Simulation summary

rev-vdW-DF2 gives RhH(PF3)4 adsorbed on Si-terminated MnP-type RhSi(011) (axes b < a < c) precovered with 5.1 I per nm² (in-plane cell area 1.58 nm²) (remark: the search may have missed a lower arrangement of the layer) a longest Rh-P bond length in the adsorbate of 2.25 Å, a longest F-P bond length in the adsorbate of 1.58 Å and a Rh–H bond length in the adsorbate of 1.61 Å.